According to PBEsol ΔSCF on r2SCAN+rVV10 geometries, a C atom (in C12H31N4W; bonded to 3 H and N; C-N 1.47 Å; one of 2 alike) of reacted W(NtBu)2(NMe2)2 (turned into C12H31N4W (with H from the slab, on O)) on α-quartz SiO₂(0001) surface at a geminal hydroxyl coverage of 9.7 nm⁻² (surface coverage 0.70 nm⁻²) (remark: its lab check passed, but had no case like this; other products may be lower) has an E_B(C 1s) (adsorbate-free surface E_vac = 0, calibrated to one experimental line) of 291.08 eV.